Cr2S4Ti(001) in C2/m (10.6 Å film) was studied in r²SCAN+rVV10 (remark: doubtful: it includes the strain energy of another functional's geometry), where its surface energy equals 1.42 J/m2.
ordered ThSi0.5Ge0.5(010) in Pmc21 (11.7 Å film) was studied in PET-MAD-S 1.6 (machine-learned potential), where its surface energy equals 1.45 J/m2.
Within PBE, R-manganese dioxide(001) (4.6 Å film) (remark: not the ground state) is found to have a surface energy of 0.61 J/m2.
Within r²SCAN, rutile germania(001) in P42/mnm (11.6 Å film) (remark: doubtful: it includes the strain energy of another functional's geometry) is found to have a surface energy of 2.38 J/m2.
CoGeIrSi(100) in P21 (9.3 Å film) was studied in PBEsol (remark: doubtful: it includes the strain energy of another functional's geometry), where its surface energy equals 1.89 J/m2.
The (010) face of thenardite (sodium sulphate) in Fddd (7.1 Å film) was studied in LDA, where its surface energy equals 0.57 J/m2.
BiClO2Sr(100) in Cmcm (11.4 Å film) was studied in PBE+D3(BJ) (remark: doubtful: it includes the strain energy of another functional's geometry), where its surface energy equals 1.13 J/m2.
Ca2SnZn(010) in Amm2 (4.4 Å film) was studied in PET-OMAD-S (machine-learned potential), where its surface energy equals 0.65 J/m2.
AlAs3GaIn(11-20) in P3m1 (8.3 Å film) was studied in rVV10 (remark: doubtful: it includes the strain energy of another functional's geometry), where its surface energy equals 0.67 J/m2.
Au5Mn2(100) in C2/m (4.5 Å film) was studied in LDA (remark: doubtful: it includes the strain energy of another functional's geometry), where its surface energy equals 2.03 J/m2.
CsInO2(11-20) in P63/mmc (5.1 Å film) was studied in LAK (remark: doubtful: it includes the strain energy of another functional's geometry), where its surface energy equals 0.54 J/m2.
Al2As5Ga2In(11-20) in R3m (8.2 Å film) was studied in r²SCAN (remark: doubtful: it includes the strain energy of another functional's geometry), where its surface energy equals 0.69 J/m2.
ordered Sn0.5Ge1.5Pb(100) in I-4m2 (6.7 Å film) was studied in LDA (remark: doubtful: it includes the strain energy of another functional's geometry), where its surface energy equals 0.74 J/m2.
CdPbSTe(11-20) in R3m (4.3 Å film) was studied in PET-MAD-S 1.6 (machine-learned potential), where its surface energy equals 0.15 J/m2.
Within PET-OMAD-S (machine-learned potential), ordered Ga0.5Al0.5N(11-20) in R-3m (4.4 Å film) is found to have a surface energy of 2.73 J/m2.
Within r²SCAN, the (110) surface of zinc-blende AlAs in F-43m (4.0 Å film) is found to have a surface energy of 0.69 J/m2.